DFT results

Calculations on interstitial Be in BaTi5O11 (P21/c) with r2SCAN, against HSE06's band edges yield a depth of the defect's deepest level from the nearer band edge of 0.48 eV.
With r2SCAN+rVV10, against HSE06's band edges, we obtain for arsenic-site germanium in SbAsS₃ (No. 62) a depth of the defect's deepest level from the nearer band edge of 0.88 eV, a donor ionisation energy (E_C − E_D) of 1.02 eV and an E_A − E_V of the dopant of 0.88 eV.
With r2SCAN+rVV10, against HSE06's band edges, we obtain for interstitial H in NaInBr4 (P212121) a depth of the defect's deepest level from the nearer band edge of 1.28 eV, a donor ionisation energy (E_C − E_D) of 1.28 eV and a formation energy of H_i⁺ at the VBM of -0.67 eV.
Calculations on Sb on Te's site in Cd7ZnTe8 (F-43m) with r2SCAN+rVV10, against HSE06's band edges yield a depth of the defect's deepest level from the nearer band edge of 0.26 eV, an acceptor CTL w.r.t. VBM of 0.26 eV, a classical energy barrier to non-radiative capture at the defect of 3.87 eV and a photon energy at the acceptor emission maximum of 1.24 eV.